When K5As4 (C2/m, monoclinic) is calculated with r²SCAN+rVV10, the magnetic moment per atom is 0.0 μ_B/atom.
We ran DFT (r2SCAN) on quadruple perovskite CaCu3Mn4O12 and found that its theoretical smallest valence-to-conduction band separation at the same k-point is 0.88 eV.
When TaW4B3 (I4/mcm) (no spin) is calculated with DFT (r2SCAN), the D_calc is 16.34 g cm⁻³, the E_coh is 7.63 eV atom⁻¹ and the Fermi-level density of states is 0.34 per eV per atom.
We ran HSE06+D3 on NbSe2Br2 (P-1, triclinic) and found that its heat of formation is -0.9 eV atom⁻¹.
When K4CuO3 (R-3m) is calculated with the learned potential PET-MAD, at its own relaxed structure and not DFT's, the equilibrium volume predicted by a machine-learned interatomic potential is 23.26 Å³ per atom, the formation energy from a machine learning potential at its own optimized geometries is -1.107 eV atom⁻¹ and the ML-potential decomposition energy (negative if stable, all structures relaxed with the same potential) is 110 meV per atom.
We ran r²SCAN+rVV10 on LuO(SH) (C2/m, monoclinic) and found that its D_calc is 6.40 g cm⁻³ and its E_coh is 5.37 eV atom⁻¹.
We ran hybrid DFT (HSE06) on W4Si8N16Se3 (P1, triclinic) and found that its theoretical smallest valence-to-conduction band separation at the same k-point is 2.83 eV.
When KCr2O4 (P2_1/m, monoclinic) is calculated with DFT-PBE, the magnetic moment per atom is 0.7 μ_B/atom.
When Ba4NiRe2O12 (R3m, rhombohedral) is calculated with r²SCAN+U, the D_calc is 7.20 g cm⁻³ and the energy above the convex hull of competing phases is 18 meV per atom.
We ran DFT-PBE on YbClF (P4/nmm, tetragonal) and found that its heat of formation is -3.0 eV atom⁻¹.
We ran DFT (r2SCAN) on Mg2H(BH4)3 (R32, rhombohedral) and found that its D_calc is 0.57 g cm⁻³, its energy above the convex hull of competing phases is 14 meV per atom and its E_coh is 3.15 eV atom⁻¹.
When ZnMnCl4 (Fdd2, orthorhombic) is calculated with r²SCAN+U, the volume is 22 Å³ per atom.